First-principles data

ωB97M-V/SMD//B3LYP-D4 predicts that aq. HO₂⁻ oxidation of Ge(SiH₃)(OH)₂-SiH₃ (Ge-Si bond, cluster model for SiGe) (2 further explicit waters, etchant at 1 mol/L, multistep oxidation) (remark: this method missed its lab check; another path, with a much lower barrier, may be taken instead; ωB97M-V's barriers for Ge and SiGe are far above those from measured etch rates) has an electronic part (gas phase) of the Gibbs activation barrier at 25 °C of 44.7 kJ mol⁻¹, an implicit solvation contribution to the free energy barrier at 25 °C of 1.9 kJ mol⁻¹, a zero-point energy contribution to the Gibbs free energy of activation at 25 °C of -4.4 kJ mol⁻¹, a thermal enthalpy correction to ΔG‡ (excluding ZPE) at 25 °C of -0.4 kJ mol⁻¹ and a ΔG‡ − ΔH‡ at 25 °C (entropic term, −TΔS‡) of 2.6 kJ mol⁻¹.
LAK on r²SCAN geometries predicts that a Ga atom (bonded to 4 O; to 5 O without the defect; 3.40 Å from the defect) at an O vacancy (charge 0; the missing O was bonded to 1 In and 2 Ga; nearest metals Ga at 1.3 Å, Ga at 1.6 Å, In at 2.2 Å, In at 3.4 Å and Ga at 3.4 Å) in amorphous In-Ga-Zn-O (In:Ga:Zn = 1:4:1) (remark: such values missed their lab check; a learned potential made the glass) has a quadrupole interaction constant C_Q of the ⁷¹Ga nucleus of 14.0 MHz.